Computed values

GaAlAsSb (P3m1, #156) by DFT-PBEsol → min. optical phonon freq. at Γ (imag. as negative) 47.40 cm^-1
B20 RuGe (P213), -1.5% biaxial strain in the (001) plane by MACE-MPA-0+D3(BJ) (machine-learned potential) → min. optical phonon freq. at Γ (imag. as negative) 119.4 cm^-1
LiRuN (P63mc, #186) by DFT-PBE → min. optical phonon freq. at Γ (imag. as negative) 50.43 cm^-1
C2Si (P3m1) by non-SCC DFTB (tight binding) → min. optical phonon freq. at Γ (imag. as negative) 252.3 cm^-1